First-principles data

At the DFT-r2SCAN level, Al substituting for Hg in Hg2Zn5Se7 (space group Imm2) (1 in 4) shows an energy of substitution of -0.43 eV. At the DFT-PBEsol level, Sn at the Sb position (Sn_Sb) (6-fold site) in orthorhombic CaV3Sb4 (space group Fmmm) (1 in every 16 substituted) shows an energy of substitution of -0.15 eV. According to WC, Cu at the Co position (Cu_Co) in orthorhombic CoNiSi4 (space group Pmmn) (1 in every 4 substituted) (remark: doubtful: it includes the strain energy of another functional's geometry) has an energy of substitution of 2.32 eV. According to MS0, Sb at the Se position (Sb_Se) in trigonal HfPtS2Se2 (space group P-3m1) (1 in every 8 substituted) (remark: doubtful: it includes the strain energy of another functional's geometry) has an energy of substitution of 1.05 eV. At the DFT-HSE06 level, Sr at the Ca position (Sr_Ca) in orthorhombic CaPd2Sb (space group Pnma) (1 in every 8 substituted) shows an energy of substitution of 0.04 eV. At the DFT-HSE06 level, As at the Si position (As_Si) in tetragonal Pt5PbSi (space group P4/mmm) (1 in every 4 substituted) shows an energy of substitution of 1.62 eV. At the DFT-PBEsol level, I at the Se position (I_Se) in tetragonal ordered Mg0.25Hg0.25Zn0.5Se (space group I-42m) (1 in every 16 substituted) shows an energy of substitution of 1.04 eV. At the DFT-HSE06 level, Cu at the Zn position (Cu_Zn) in tetragonal BaCaZn (space group P4/nmm) (1 in every 8 substituted) shows an energy of substitution of 0.46 eV. At the DFT-HSE06 level, Ag at the Pd position (Ag_Pd) (site 3 of 4) in tetragonal TiPd9Al2 (space group P4/mmm) (1 in every 36 substituted) shows an energy of substitution of 0.40 eV. According to PET-OMAD-S (machine-learned potential), W substituting for Si in Ta2Si (space group I4/mcm) (1 in 8) has an energy of substitution of 3.08 eV. According to r²SCAN+SOC, Ag at the Pd position (Ag_Pd) (next to 4 Au and 8 Pd) in tetragonal Pd5Au2Cu (space group I4/mmm) (1 in every 20 substituted) has an energy of substitution of 0.00 eV. According to MACE-MPA-0 (machine-learned potential), I at the Se position (I_Se) in tetragonal Y5SnSe4 (space group I4/m) (1 in every 12 substituted) has an energy of substitution of 2.12 eV. According to rMS-RPBEl, P at the S position (P_S) in rhombohedral RbEuS2 (space group R-3m) (1 in every 14 substituted) (remark: doubtful: it includes the strain energy of another functional's geometry) has an energy of substitution of 2.53 eV. According to DFT-PBEsol, As substituting for Sb (4-fold site) in Y2Ni4GeSb3 (space group P-4m2) (1 in 12) has an energy of substitution of -0.72 eV. According to DFT-r2SCAN, Ge at the Zn position (Ge_Zn) in zinc orthosilicate-II (1 in every 8 substituted) has an energy of substitution of 2.68 eV. At the DFT-PBEsol level, Na substituting for Rb (8-fold site) in Rb3MgH5 (space group I4/mcm) (1 in 12) shows an energy of substitution of 0.34 eV. At the r²SCAN+D3(BJ) level, F at the O position (F_O) in tetragonal Cs2Rb2OBr2 (space group I4/mmm) (1 in every 5 substituted) (remark: doubtful: it includes the strain energy of another functional's geometry) shows an energy of substitution of -1.77 eV. According to PET-OMAD-S (machine-learned potential), Si at the Al position (Si_Al) (site 2 of 3) in trigonal ordered In0.5Al1.5NP (space group P3m1) (1 in every 12 substituted) has an energy of substitution of 1.90 eV. At the vdW-DF2 level, Sn substituting for Ga (site 1 of 2) in Ga2AlN3 (space group P31m) (1 in 12) (remark: doubtful: it includes the strain energy of another functional's geometry) shows an energy of substitution of 3.49 eV. At the PET-OMAD-S (machine-learned potential) level, Ga at the Zn position (Ga_Zn) in tetragonal La2Ir4ZnGe3 (space group P-4m2) (1 in every 4 substituted) shows an energy of substitution of -0.42 eV. According to DFT-r2SCAN, Sn substituting for Ge in FeGe2 (space group I4/mcm) (1 in 16) has an energy of substitution of 0.31 eV. According to PET-MAD-S 1.6 (machine-learned potential), Hg at the Zn position (Hg_Zn) (site 4 of 7) in monoclinic ordered Mg0.125Zn0.875S0.625Te0.375 (space group Cm) (1 in every 14 substituted) has an energy of substitution of 1.49 eV. According to rMS-RPBEl, Au at the Cd position (Au_Cd) in orthorhombic Cd2GeAs4 (space group Pnma) (1 in every 8 substituted) (remark: doubtful: it includes the strain energy of another functional's geometry) has an energy of substitution of 0.44 eV. At the AM05 level, Cu at the Ag position (Cu_Ag) (6-fold site) in orthorhombic disilver sulfide (space group Cmcm) (1 in every 16 substituted) (remark: doubtful: it includes the strain energy of another functional's geometry) shows an energy of substitution of -0.06 eV.